At the DD-r²SCANH level, CdAl₄SbAsP₂Se (space group Pm, no. 6) shows a calculated energy gap of 1.59 eV. At the hybrid DFT (HSE06) level, a (112̄0) slab of Ni-Cu-Al compound Ni₂CuAl₂ (space group R3m, no. 160) (5.3 Å film) shows a calculated energy gap of 0.00 eV. According to PBEsol+DMFT, a (001) film of Pt-Ni compound PtNi₂ (about 11 Å thick) has a calculated energy gap of 0.00 eV. According to PBEsol+DMFT, the Rh-Pt compound RhPt₄ (space group R3̄m, no. 166) has a calculated energy gap of 0.00 eV. According to HSE06+D3, ordered ZrNCl₀.₅I₀.₅ (space group Pmm2, no. 25) has a calculated energy gap of 2.27 eV. At the HISS level, a (112̄0) slab of Co-Al compound CoAl₅ (space group P3̄m1, no. 164) (8.4 Å film) shows a calculated energy gap of 0.00 eV. According to HISS, the (010) surface of Y7Pd2S2 (space group Imm2) (22.3 Å film) has a calculated energy gap of 0.00 eV. At the hybrid DFT (HSE06) level, the Fe-Co-Pd-Ni compound FeCoPdNi (space group P4mm, no. 99) shows a calculated energy gap of 0.00 eV. At the PBEsol+D3(BJ) level, a sheet of SbSe2 (space group R-3m) (1 layer) shows a calculated energy gap of 0.00 eV. According to AM05, the Ta-Mo-Zn-Ga compound Ta₂MoZnGa (space group Pmc2₁, no. 26) has a calculated energy gap of 0.00 eV. At the hybrid DFT (HSE06) level, a (110) film of MgPd2Cu (about 11 Å thick) shows a calculated energy gap of 0.00 eV. According to HSE12, a (101) film of Au-In compound Au₂In (about 9 Å thick, with Bi for the outermost In) has a calculated energy gap of 0.00 eV. At the hybrid DFT (HSE06) level, a (10-10) film of Ti-Nb-Ni-Zn compound TiNbNi₂Zn₂ (about 15 Å thick, with Co for the outermost Ni) shows a calculated energy gap of 0.00 eV. According to DFT (r2SCAN), a (110) slab of ScCrO₄ (scandium chromium oxide) (space group I4₁/amd, no. 141) (9.5 Å film) (remark: doubtful: the gap is so narrow that the bands may be crossed or inverted) has a calculated energy gap of 0.09 eV. At the optPBE-vdW level, the (100) surface of HfNb2VC4 (space group I4/mmm) (8.9 Å film) shows a calculated energy gap of 0.00 eV. At the hybrid DFT (HSE06) level, Mg₂Cd₄S₄TeSe (space group Cm, no. 8) shows a calculated energy gap of 2.30 eV. According to HSEsol, a sheet of ordered PtS₀.₅Se₁.₅ (space group Cm, no. 8) (2 layers) has a calculated energy gap of 1.01 eV. At the HISS level, a (0001) slab of Mg-Pd-Sn compound MgPd₄Sn₂ (space group R3̄m, no. 166) (7.2 Å film) shows a calculated energy gap of 0.00 eV. According to BEEF-vdW, the (110) surface of LiZrPtGa (space group F-43m) (6.7 Å film) has a calculated energy gap of 0.00 eV. At the r²SCAN+SOC level, a (001) slab of Ta-Rh compound TaRh₂ (space group I4₁/amd, no. 141) (12.0 Å film) shows a calculated energy gap of 0.00 eV. At the vdW-DF3-opt1 level, the (100) surface of CdHg2SeTe2 (space group Imm2) (11.3 Å film) shows a calculated energy gap of 0.41 eV. According to PBE0, Cs3K2AgSb2 (space group C2/m) has a calculated energy gap of 2.12 eV. According to hybrid DFT (HSE06), InGa₂Te₄ (indium gallium telluride) (space group I4̄2m, no. 121) has a calculated energy gap of 0.00 eV. According to vdW-DF, ZrNiGe half-Heusler has a calculated energy gap of 0.74 eV. At the hybrid DFT (HSE06) level, ordered PtSe₀.₂₅S₀.₇₅ (space group Pm3̄m, no. 221) shows a calculated energy gap of 0.00 eV. According to DFT (r2SCAN), a (100) film of BaPtGa3 (about 11 Å thick, with Ge for the outermost Ga) has a calculated energy gap of 0.00 eV. According to hybrid DFT (HSE06), the Nb-Pt compound NbPt₂ (space group I4/mmm, no. 139) has a calculated energy gap of 0.00 eV. According to BEEF-vdW, Zr4FeNiAs2 (space group Pm) has a calculated energy gap of 0.00 eV. At the HISS level, a (010) slab of Nb-W-Mo compound NbW₂Mo (space group Immm, no. 71) (6.7 Å film) shows a calculated energy gap of 0.00 eV. At the DFT (r2SCAN) level, a (010) film of W2Ga2Al7 (about 12 Å thick (on the ordered crystal's own axes)) shows a calculated energy gap of 0.00 eV. At the hybrid DFT (HSE06) level, AuSn₄Sb (gold tin antimonide) (space group C2/c, no. 15) shows a calculated energy gap of 0.00 eV. At the hybrid DFT (HSE06) level, the (11-20) surface of La2Ni2GeSi (space group P-6m2) (8.1 Å film) shows a calculated energy gap of 0.00 eV.